DFT results

Formula	Space group	Theory	Result
MgCdSe₂	P4̄m2	the study of doping limits (r2SCAN, against HSE06's band edges)	EC − EF at the n-type doping limit -0.57 eV; p-type pinning level E_pin − E_VBM 0.15 eV
InSb₂Se₃	C2/m	r2SCAN+rVV10	atomic volume 29 A^3/atom
CuIn₅S₈	P4̄2m	r2SCAN	bulk elastic modulus 36 GPa
La₃PtI₃	I4₁32	r2SCAN+rVV10	enthalpy of formation -1.5 eV per atom